| Crystal | Space group | Case | Theory | Remark | Result |
|---|---|---|---|---|---|
| 4H-carborundum | #186 | Ga_Si-P_Si associate, 4H, charge 0, sites Si[4 C, 1.89–1.90 Å] and Si[4 C, 1.88–1.89 Å] | r2SCAN | such values missed their lab check | initial-state C 1s core-level binding energy shift relative to the pristine crystal for an atom 1.1 Å from the defect center 0.33 eV; average change in carbon 1s binding energy from its perfect-crystal value for 2 atoms 2.4 Å from the defect center (initial-state approximation) 0.84 eV; average change in carbon 1s binding energy from its perfect-crystal value for 2 atoms 2.5 Å from the defect center (initial-state approximation) -0.52 eV; average change in silicon 2p binding energy from its perfect-crystal value for 4 atoms 2.7 Å from the defect center (initial-state approximation) 0.00 eV; initial-state C 1s core-level binding energy shift relative to the pristine crystal for an atom 3.2 Å from the defect center 0.79 eV; initial-state C 1s core-level binding energy shift relative to the pristine crystal for an atom 3.4 Å from the defect center -0.49 eV |
| diamond (carbon) | - | N_C-S_C associate, q = +1 | r2SCAN | such values missed their lab check; one k-point can split like atoms by about 0.3 eV | average change in carbon 1s binding energy from its perfect-crystal value for 3 atoms 3.4 Å from the defect center (initial-state approximation) 0.89 eV |